Calculations on the band of the Mo-O stretch of O bonded to Mo (one mode per cell) at the reacting site after the step O-H* + MoO2Cl2 → O-MoO2Cl* + HCl on HfO2(001) (monoclinic, hydroxylated, 7.6 bridging OH/nm²) (simulation cell of 1.1 nm²) with r2SCAN+rVV10 (remark: not checked against measurements; the product may have lower forms) yield an IR intensity per cell with the field normal to the surface of 78 km/mol.
With G0W0@ωB97X-D3(BJ)//ωB97X-D3(BJ), we obtain for gaseous BMe2(NiPr2) (name: (diisopropylamino)dimethylborane) a binding energy of occupied level 7, counted from the highest, with levels of like energy grouped of 12.8 eV, a binding energy of occupied level 8, counted from the highest, with levels of like energy grouped of 13.1 eV, a binding energy of occupied level 9, counted from the highest, with levels of like energy grouped of 13.2 eV, a binding energy of occupied level 10, counted from the highest, with levels of like energy grouped of 13.6 eV, a binding energy of occupied level 11, counted from the highest, with levels of like energy grouped of 14.0 eV and a binding energy of occupied level 12, counted from the highest, with levels of like energy grouped of 14.2 eV.